A sheet of ScGeBiTe4 [R3m] (1 layer) was studied in vdW-DF2 (remark: doubtful: it includes the strain energy of another functional's geometry), where its ΔEf equals -0.42 eV atom⁻¹.